crystal; symmetry; system; method; result
V5Mo4Rh; P4/mmm; (101) surface, 5.9 Å film; r²SCAN; E_surf 3.15 J/m²
Cu₂Se₄Si; I4̄2m; -; HSE; calculated energy gap 0.00 eV
CrF₆Mg; P312; (112̄0) slab, 4.8 Å thick film; HSE; largest atomic spin magnetic moment 1.683 μ_B
Ag₂HgS₄Sn; Pmn2₁; -; GGA-PBEsol; calculated energy of the lowest unoccupied state relative to the highest occupied state 0.000 eV
PdS₂Se₄V₂; C2/m; neutral palladium on the sulfur site, periodic cell with 27 atoms; rVV10; "average outward relaxation of the first-neighbor shell around the defect 0.045 Å; largest displacement magnitude among host-lattice atoms 0.370 Å"
AgNi₅Te₈; I4̄m2; neutral vacancy on the nickel sublattice (4-fold site), periodic cell with 28 atoms; DFT-LDA; mean density of states in a window of roughly ±0.4 eV centred on EF 0.612 states/eV per atom
In4HgTe3; P2/c; neutral Hg-on-In antisite (next to 2 Hg and 4 Te), 32-atom cell; DFT-LDA; mean density of states in a window of roughly ±0.4 eV centred on EF 0.379 states/eV per atom
CaHI (calcium hydride iodide); -; strontium substituting for calcium in a sheet, dopant: Sr, 25%; HSE12; CBM depth below vacuum 2.30 eV